Computed values

* TaNbC (P-3m1), +1.5% biaxial strain in the (11-20) plane, other dimensions held: GGA-PBE E_strained − E_unstrained 10.89 meV per atom, average in-plane stress (tensile positive) 7.903 GPa
* In₂PAs (Pmn2₁), +1% strain applied along the [100] axis: GGA-PBE E_strained − E_unstrained 0.518 meV per atom, σ_uniaxial (tensile > 0) 0.657 GPa
* ZrTiS₃Se (P3m1), sheared by +5.4% between the [11̄00] and [0001] axes: vdW-DF-C09 E_strained − E_unstrained 3.801 meV per atom, shear stress 1.147 GPa
* TiSiO4 (P2), +1.6% uniaxial strain along [010], other dimensions held: GGA-PBEsol E_strained − E_unstrained 0.244 meV per atom, σ_uniaxial (tensile > 0) 0.677 GPa
* WMoS₄, nanosheet, +1.5% in-plane uniaxial strain perpendicular to the shortest lattice vector: CHGNet 0.3.0 (machine-learned potential) E_strained − E_unstrained 1.022 meV per atom, uniaxial stress (tension positive) 0.702 N/m
* Na₂ClBr (R3̄m), +1% (101̄0) biaxial strain: MACE-MPA-0+D3(BJ) (machine-learned potential) E_strained − E_unstrained 0.661 meV per atom, average in-plane stress (tensile positive) 0.437 GPa
* Ge₃Si₃N₈ (R3), +1.5% (0001) biaxial strain: GGA-PBE E_strained − E_unstrained 7.289 meV per atom, average in-plane stress (tensile positive) 7.212 GPa
* RuPtCu2Al8 (C222), -2.25% biaxial strain in the (001) plane, other dimensions held: PET-MAD-S 1.6 (machine-learned potential) E_strained − E_unstrained 13.23 meV per atom, average in-plane stress (tensile positive) -6.549 GPa
* pyrite-type CdSe2 (Pa-3), -1% biaxial strain in the (001) plane: PET-OMat-S (machine-learned potential) E_strained − E_unstrained 0.911 meV per atom, average in-plane stress (tensile positive) -0.598 GPa
* SrCu₂O₂ (I4₁/amd), -1.6% (001) biaxial strain: rigid-ion Morse (force field) (remark: doubtful: it relaxed to a cell whose proportions differ from the given one's by over 8%) E_strained − E_unstrained 2.265 meV per atom, average in-plane stress (tensile positive) -1.734 GPa
* ZrGa2-type TiAl₂, +1.5% (001) biaxial strain: EAM (force field) E_strained − E_unstrained 1.488 meV per atom, average in-plane stress (tensile positive) 0.873 GPa
* Ti₂CO (R3̄m), -2% (112̄0) biaxial strain: MACE-MPA-0 (machine-learned potential) E_strained − E_unstrained 11.51 meV per atom, average in-plane stress (tensile positive) -9.451 GPa
* Ba2MnFeO6 (P4/mmm), +3% biaxial strain in the (001) plane, other dimensions held: PET-OMat-S (machine-learned potential) E_strained − E_unstrained 16.88 meV per atom, average in-plane stress (tensile positive) 6.389 GPa
* SnSi₇ (Amm2), +1% (001) biaxial strain: GFN1-xTB (tight binding) E_strained − E_unstrained 1.650 meV per atom, average in-plane stress (tensile positive) 1.131 GPa
* Tl₂Ga₂Se₃Te (P3m1), +1.2% strain applied along the [112̄0] axis: PBE+D3(BJ) E_strained − E_unstrained 0.501 meV per atom, σ_uniaxial (tensile > 0) 0.550 GPa
* Pb₄C₃Ge (P4̄m2), (001) biaxial strain, ε_∥ = +2%, ε_⊥ = 0: r2SCAN meta-GGA (remark: doubtful) E_strained − E_unstrained 7.925 meV per atom